First-principles data

According to r²SCAN+rVV10, cubic Cu3Ge2Sb5 (I-43m, No. 217) has a net magnetic moment of 0.00 μB/atom.

At the DFT (r2SCAN) level, orthorhombic silver aluminate (AgAlO2) (Fmmm, No. 69) shows a calculated least direct gap of 1.19 eV.

At the r²SCAN+rVV10 level, trigonal As25La12Ti12 (P3, No. 143) (nonmagnetic calculation) shows a volume of 23.6 Å³/atom.

At the DFT (r2SCAN) level, orthorhombic AuRu3Sc (Pmma, No. 51) shows a net magnetic moment of 0.00 μB/atom.

At the r²SCAN+rVV10 level, tetragonal Br4KTl (I41/a, No. 88) shows a shear modulus of 6 GPa and a Young's modulus of 16 GPa.

At the r²SCAN+rVV10 level, orthorhombic AlAsO6Zn2 (Cmcm, No. 63) shows a formation energy of -2.02 eV/atom.

At the PBEsol+DMFT at 600 K with a fixed double counting, paramagnetic level, Co7Pd2S8 (R3m) (double counting: fixed, bands: pbesol, kelvin: 600) shows a paramagnet's gap by DMFT of 0.0 eV, a mass enhancement by DMFT of 1.39, an electronic heat capacity coefficient γ by DMFT, per formula unit of 28.6 mJ/(mol K²), a paramagnet's largest lasting local moment along one axis by DMFT of 0.19 μB and a largest instantaneous local moment along one axis by DMFT of 1.51 μB.

At the DFT (r2SCAN) level, tetragonal Co4Ga5Ni (P4/m, No. 83) shows a net magnetic moment of 0.00 μB/atom.

At the r²SCANh level, trigonal Hf2N2S (P-3m1, No. 164) shows a calculated band gap of 1.78 eV.

At the DFT (r2SCAN) level, the (102) surface of tetragonal CoFe2Ni2Pt (P4/mmm, No. 123) shows a work function of 4.72 eV.

At the DD-RSH-CAM with spin-orbit coupling level, triclinic Cs10Ga9H4MnO24 (P1, No. 1) shows a calculated excess of the least direct gap over the band gap by DD-RSH-CAM of 0.00 eV.

According to r²SCAN+rVV10, monoclinic GeS4Ta (C2/m, No. 12) has a formation energy of -0.70 eV/atom.